Simulation summary

We ran PET-MAD-S 1.6 (machine-learned potential) on a substitutional P impurity at the As site in Al2SbAs [No. 115] (1 in 8) and found that its substitution energy is -0.06 eV.

When the (0001) facet of akimotoite (magnesium metasilicate) [No. 148] (18.3 Å film) is calculated with HSE06@PBE, the ionization potential is 6.51 eV.

We ran DFT (LDA) on AlB3P2As2(11-20) [No. 160] (6.8 Å film) and found that its surface energy is 1.26 J/m².

When Ni2GaSb(1 0 0) [No. 31] (5.5 Å film) is calculated with DFT-PBEsol, the surface energy is 1.40 J/m².

We ran DFT (r2SCAN) on β-copper(I) chloride(10-10) (16.6 Å film) and found that its electron affinity is 4.12 eV.

We ran DFT (r2SCAN) on the (0001) surface of MoRu3 [P63/mmc] (4.3 Å film) and found that its computed band gap is 0.00 eV.

When ZrHf3N4 [No. 12] is calculated with DFT-PBE, the volume is 11.7 Å³ per atom.

We ran DFT (r2SCAN) on Au5CuSn6(10-10) [No. 164] (11.2 Å film) and found that its work function is 4.46 eV.

We ran DFT-PBEsol on θ-alumina [No. 12] and found that its computed band gap is 4.52 eV. In experiments on it, the band gap is 7.4 eV (θ).

We ran LAK on a substitutional Sn impurity at the Ge site (next to 3 Ge and 1 Si) in Ge2Si [No. 31] (1 in 16) (remark: doubtful: it includes the strain energy of another functional's geometry) and found that its substitution energy is 0.50 eV.

When Cd3SeTe2(0 1 0) [No. 44] (13.5 Å film) is calculated with LAK, the electron affinity is 3.96 eV.

When gallium antimonide(1 1 0) (13.0 Å film) is calculated with rSCAN (remark: doubtful: it includes the strain energy of another functional's geometry), the surface energy is 0.56 J/m².